DFT-PBEsol predicts that wurtzite Al0.67Sc0.33N with Ca on 4.17% of the cation sites and Hf on 4.17% of the cation sites (stress-free, one quasi-random Al28Sc16Hf2Ca2N48 cell, lowest unconstrained path found for polarization reversal in 48 formula units) (remark: not checked against measurements) has a polarization switching barrier of 27.7 meV per formula unit.